Task: estimate the PBE result for PtNiGeSi (space group Pm).
Answer: density of states within about 0.2 eV of the Fermi level 0.254 states/eV per atom